pristine NiAl (110) facet, surface Ni atom (bonded to 6 Al and 3 Ni, and to S of the adsorbate; 0.1 Å below the adsorbate-free surface's top heavy atom) beside intact adsorbed thiophene, surface concentration Γ = 1.08 nm⁻² by r2SCAN on r2SCAN+rVV10 geometries → ground-state QTAIM charge of Ni -1.44 e, net Bader charge of the core-ionized nickel atom, core-hole charge included -0.70 e
clean NiSi(010) surface (indexed in Pnma with b as the shortest axis), surface Ni atom (bonded to 4 Si, and to Cl and Ta of the adsorbate; 0.3 Å above the adsorbate-free surface's top heavy atom) beside intact adsorbed TaCl5, surface concentration Γ = 0.89 nm⁻² by r2SCAN on r2SCAN+rVV10 geometries (remark: the thin slab distorts; the surface is metastable, as it has a lower form; at best metastable, as a reacted form is lower) → ground-state QTAIM charge of Ni -0.32 e, net Bader charge of the core-ionized nickel atom, core-hole charge included 0.04 e